compound	case	theory	remark	result
N vacancy near the interface of Al₀.₅Ga₀.₅N strained in-plane to the GaN(0001) lattice	in GaN, 1.6 Å from interface 1 (GaN (0001), Ga face, against Al₀.₅Ga₀.₅N), 4 Ga neighbours	TASK	one site in one model; the same calculation in HSE06 missed its lab check	+1/0 CTL relative to the GaN VBM 2.69 eV; 0/-1 CTL relative to the GaN VBM 2.73 eV
an N dangling bond (backed by three Ga) with added F near the interface of SiO2 on the polar faces of GaN	1.1 Å into the GaN from interface 2, the N face, (000-1), of GaN against SiO2	r²SCAN	one site in one model; a lower structure may be missing; the passivant doesn't stay bonded at the defect; the defect moves or rebonds away from this site; a nearby site is lower; a lower state of another sort isn't counted; the same calculation in HSE06 missed its lab check	0/-1 CTL relative to the GaN VBM 0.55 eV